Simulation summary

When an In atom (bonded to 4 O; 3.08 Å from the defect) at an O vacancy holding one H (charge -1; as H on metal; the missing O was bonded to 3 In and 1 Ga; nearest metals In at 2.1 Å, Ga at 2.2 Å, In at 2.5 Å, In at 2.7 Å and In at 3.7 Å) in amorphous In-Ga mixed oxide with a molar In-to-Ga ratio of 3:1 is calculated with HSE06 on r2SCAN geometries (remark: such values missed their lab check, which had only other elements; a learned potential made the glass; it may ionize in a larger cell; metals trap two of the electrons, and in HSE06 such forms are almost never as stable as charge +1), the quadrupole coupling C_Q of ¹¹⁵In is -250 MHz.
When a Ga atom (bonded to 4 O at 1.80 to 1.89 Å) in InGaZnO4 in the amorphous phase (pristine, quenched model 6) is calculated with r2SCAN with semicore states (remark: such values missed their lab check; a learned potential made the glass), the quadrupole coupling C_Q of ⁷¹Ga is -20.0 MHz.
We ran ωB97X-D3(BJ) on the transition state (WF6 + SiH(OSiH3)3 → W(Si(OSiH3)3)F5 + HF, gas phase) (singlet path; second reactant: a molecular model of a hydride; surface modeled: silica) and found that its magnitude of the imaginary frequency is 1037 cm-1, its W-H distance (additional bond between the two reactants) is 1.95 Å, its W-H Mayer bond order (additional bond between the two reactants) is 0.24, its F-Si distance (additional bond between the two reactants) is 2.28 Å, its F-Si Mayer bond order (additional bond between the two reactants) is 0.17 and its total Hirshfeld charge on the first reactant's atoms is -0.10 e.
We ran rev-vdW-DF2 on F(ads) on Mo(110) predosed with C to 8.9 atoms per nm² (simulation cell of 1.12 nm² in the surface plane) (remark: this method missed its lab check on clean surfaces; the surface itself rearranges; the layer rearranges into a lower form than its reference; the layer has a lower arrangement that the search missed; may include a further rebuilding of the surface) and found that its adsorption energy (negative if bound) is -5.86 eV and its change in adsorption energy from the clean surface (positive if weaker) is -0.68 eV.
We ran HSE06 on r2SCAN geometries on hydrogen interstitial at the 90-degree Si-core basal-plane Shockley partial in SiC (P6_3mc, No. 186) (4H polytype, Burgers vector 1/3⟨1-100⟩, line along ⟨11-20⟩, glide plane (0001), core structure: glide set, with the double-period reconstruction, one defect per 12.3 Å of line) (remark: the same calculation in r2SCAN missed its lab check in Si) and found that its binding energy to the dislocation (positive if they attract, Fermi level 0.6 eV above the valence band) is 1.39 eV and its binding energy to the dislocation (positive if they attract, Fermi level 2.91 eV above the valence band) is 0.75 eV.
We ran rev-vdW-DF2 on the surface step Al(CH3)3* + ScI3* → Al(CH3)3I* + ScI2* on the Al/Sc-terminated (111) face of Al3Sc (remark: the saddle is only one stage's, and another may be higher; DFT didn't follow the whole path) and found that its Sc-I distance in the transition state (breaking bond) is 3.80 Å, its Al-I distance in the transition state (forming bond) is 2.90 Å, its magnitude of the transition state's imaginary frequency (rigid slab) is 36 cm-1, its net Bader charge on the adsorbate in the transition state is -0.52 e and its zero-point correction to the forward barrier is 0.02 eV.
When H2 adsorbed on a full inhibitor layer of acetic acid (bound by AcOH + OH* → C2H3O2* + H2O; 5.4 per nm²) on amorphous Al2O3 surface bearing 7.2 OH groups per nm² (1.11 nm² surface unit cell, gas-phase pressure of 10 Pa) is calculated with transition-state theory on ωB97M-V//r2SCAN+rVV10 (remark: r2SCAN+rVV10 missed its lab check on layers' densities and losses; one patch of a glass that a learned potential made; the reference surface relaxed to a lower form; the slab has a lower form), the log10 of the equilibrium fractional coverage by the intact molecule, ignoring reactions (250 °C) is -7.6.
When SnCl4 adsorbed on amorphous Si2N2O surface terminated with 1.7 NH2, 3.4 OH and 3.4 NH groups per nm² (lateral cell area: 1.18 nm²) is calculated with optB88-vdW//r2SCAN+rVV10 (remark: not checked against measurements; one patch of a glass that a learned potential made; the slab has a lower form), the molecular adsorption energy (negative if bound) is -1.29 eV.
We ran r2SCAN+rVV10 on the Ir_6 cluster on α-cristobalite SiO2(101) (2.4 OSiMe3/nm², 2.4 OH/nm²) (adsorption only, no surface reaction) (remark: this method missed its lab check; may include a change of the surface itself; an atom lies within the surface; rests on an intact structure that is metastable against reacting with the surface; the program warned about an electronic state; the flat form isn't level) and found that its energy of the heaped or upright form less the flat-lying form is -1.17 eV.
We ran transition-state theory with Eckart tunneling on PW6B95-D3(BJ)//ωB97X-D3(BJ) on the gas-phase abstraction pathway from MoOF4 + CH3 to MoOF3 + CH3F (remark: not checked against measurements) and found that its log10 of the rate constant in cm³ molecule⁻¹ s⁻¹ (100 °C, high-pressure limit) is -14.8, its log10 of the rate constant in cm³ molecule⁻¹ s⁻¹ (200 °C, high-pressure limit) is -14.3, its log10 of the rate constant in cm³ molecule⁻¹ s⁻¹ (300 °C, high-pressure limit) is -13.9 and its log10 of the rate constant in cm³ molecule⁻¹ s⁻¹ (400 °C, high-pressure limit) is -13.6.
We ran PBEsol on r2SCAN+rVV10 geometries on an anatase TiO2 supercell of 8 formula units with 2 Ga and 1 W substituting for Ti (lowest-energy arrangement identified, unstressed, Cm, a ≤ b in the ideal anatase setting) (remark: not checked against measurements) and found that its mean Born effective charge of W along a is 6.72 e, its mean Born effective charge of W along b is 6.94 e, its mean Born effective charge of W along c is 7.47 e, its mean Born effective charge of O along a is -2.88 e, its mean Born effective charge of O along b is -2.86 e and its mean Born effective charge of O along c is -2.57 e.
When the reaction Ru(C6H6)(chd) → Ru(chd)* + C6H6* (Ru(C6H6)(chd) = (benzene)(1,3-cyclohexadiene)ruthenium) at a full inhibitor layer of acetylacetone (enol) (bound by Hacac → C5H7O2* + ½ H2; 3.4 per nm²), less one molecule per cell, on bare TiN(100) (1.78 nm² cell) is calculated with rev-vdW-DF2//r2SCAN+rVV10 (remark: not checked against measurements), the reaction energy (from the separated reactants to the adsorbed products) is 0.58 eV.
We ran transition-state theory on r2SCAN+rVV10 (no better than guessing on published processes) on the initial uptake of MoO2Cl2 after the inhibitor butanethiol (100 Pa; a layer with a one-molecule gap in each cell wherever it stays) on TiN(111), with a full layer of NH in the places of the next N versus amorphous HfO2 with 6.7 OH per nm² (10 Pa precursor partial pressure) (remark: this method missed its lab check on sticking probabilities; first steps on ideal surfaces, not a film's selectivity; one patch of a glass that a learned potential made; the limits are for a further step that takes 1 s or no time; this approach missed its lab check on selectivity) and found that its lower limit of log10 of the uptake rate on NH-covered TiN over that on HfO2 (250 °C) is -4.4 and its upper limit of log10 of the uptake rate on NH-covered TiN over that on HfO2 (250 °C) is -0.3.
When cyclo[C(CH)CCCCHCH]* on Ru(10-15) is calculated with rev-vdW-DF2 (remark: this method missed its lab check), the formation energy (against CH4(g) and H2(g)) is 7.19 eV.
When gaseous AlMe2(StBu) (name: (tert-butanethiolato)dimethylaluminium) is calculated with ωB97M-V//ωB97X-D3(BJ), the change in the cation's energy on relaxing from the neutral's geometry is -0.52 eV.
We ran HSE06//r2SCAN+rVV10 on fluorinated bixbyite In2O3(111), with 10.1 F per nm² (remark: one of several forms of this termination; this level lies at the slab's back; a thin slab's edges, which may be those of its other face) and found that its valence band maximum relative to the vacuum level is -8.43 eV.
We ran DD-RSH-CAM on B replacing N in α-Si3N4 (2a site, CN = 3 (Si), d_avg = 1.73 Å) and found that its emission width at 300 K (hole capture at charge -1) is 0.75 eV.
When the etch step (*Si)SiF3 → *SiF + SiF2(g) (SiF2 leaving; once the site has reacted with 2 F2) on (2×1) Si(100) with F on every dimer atom, one each (lateral cell area of 1.18 nm²) is calculated with ωB97M-V//r2SCAN+rVV10 with a CCSD(T) cluster correction (remark: not checked against measurements), the reaction energy (to the adsorbed products, before desorption) is 2.17 eV.
When SiMe3(NMe2) adsorbed on hydroxylated anatase TiO2(001), with 4.7 terminal OH per nm² (coverage 0.78 per nm², reacted: SiC5H16N (with H from the surface, unbound)) is calculated with rev-vdW-DF2//r2SCAN+rVV10 (remark: not checked against measurements; the real surface's reconstruction is left out; other products may be lower), the reactive adsorption energy from the gas (negative if exothermic) is -1.27 eV.
When a full inhibitor layer of pyrrole (bound by pyrrole → C4H4N* + ½ H2) on bare W(110) surface (1.48 nm² supercell, coverage of 4.7 molecules/nm²) is calculated with RPBE//r2SCAN+rVV10 (remark: r2SCAN+rVV10 missed its lab check on layers' densities and losses; the full layer is unfavourable at 200 °C and 100 Pa), the mean reaction energy per molecule is 0.16 eV and the reaction energy of putting back the most weakly held molecule is 1.01 eV.
When a stack of MoS2, WS2 and WS2 (bottom to top) in AbA BaB AcA stacking (sites lettered from the bottom, anions in capitals, strained to a common lattice) is calculated with rev-vdW-DF2 (remark: not checked against measurements), the spacing between the facing atomic planes of layers 1 and 2 (from the bottom) is 3.052 Å and the spacing between the facing atomic planes of layers 2 and 3 (from the bottom) is 3.052 Å.
When MoZn6 (Fm-3m) is calculated with rev-vdW-DF2, the volume is 16.1 Å³ per atom.
When one H2O molecule on free-standing monolayer h-BN with a ten-atom hole (two fused rings) whose 8 rim atoms each carry one H (the relaxed defect's two sides differ, and one is called the upper) is calculated with r2SCAN+rVV10 (remark: the molecule can also react with the sheet), the zero-point correction to the energy relative to the free gas (at the transition state for passing through) is 0.053 eV.
When amorphous HfO2 with 0.8 Br per nm² put in place of OH, relative to a starting surface with 6.7 OH per nm² (lateral cell area of 1.20 nm²) is calculated with rev-vdW-DF2//r2SCAN+rVV10 (remark: one patch of a glass that a learned potential made), the shift of the vacuum level from the unmodified surface (against the potential deep in the slab) is 0.71 eV.